First-principles data

formula	symmetry	experiment	method	result
KSbP2S6	P212121	-	r²SCAN+rVV10	density 2.82 g/cm³; cohesive energy 3.50 eV/atom
K4Te3	R-3m	-	r²SCAN+rVV10	density 3.02 g/cm³; energy above competing phases 34 meV/atom; cohesive energy 2.67 eV/atom
NaI3Br3	P-1	-	r²SCAN+rVV10	density 4.36 g/cm³; energy above competing phases 21 meV/atom; cohesive energy 1.96 eV/atom
NaZrMnH6	F-43m	-	r2SCAN meta-GGA	density 4.20 g/cm³; energy above competing phases -28 meV/atom; cohesive energy 3.01 eV/atom
Ca7H12Cl2	P-6	-	r2SCAN meta-GGA	density 2.20 g/cm³; energy above competing phases -6 meV/atom; cohesive energy 3.14 eV/atom
SrBePF	P4/nmm	-	r2SCAN meta-GGA	density 3.73 g/cm³; cohesive energy 4.60 eV/atom
Mo2AlSi3	P4mm	-	r2SCAN meta-GGA	density 6.08 g/cm³; energy above competing phases 38 meV/atom; cohesive energy 5.22 eV/atom; states at Fermi level 0.43 per eV per atom
K2PdAs2	Cmcm	-	r2SCAN meta-GGA	density 3.92 g/cm³; energy above competing phases -76 meV/atom
NaPdAs	Cmcm	-	r2SCAN meta-GGA	density 5.85 g/cm³; states at Fermi level 0.10 per eV per atom
CaPbCl4	P4/mmm	-	r²SCAN+rVV10	density 4.08 g/cm³; energy above competing phases 42 meV/atom; cohesive energy 3.86 eV/atom
TlICl2	R-3m	-	r²SCAN+rVV10	density 5.51 g/cm³; cohesive energy 2.34 eV/atom
aluminum iodide	Imm2	AlI3 (P21/c): density 3.948 g/cm³ (290 K), cohesive energy 209 kcal/mol (298 K)	r²SCAN+rVV10	density 4.23 g/cm³; cohesive energy 2.74 eV/atom